Q: What does DFT (PBEsol) give for Ca6SeTe5 (space group #12)?
A: The formation energy is -1.7 eV per atom.

Q: What does HISS give for V_Ge^{0} in BaAu2GeSn (space group #129) (30 atoms per supercell)?
A: The density of states within about 0.4 eV of the Fermi level is 0.329 states/eV per atom.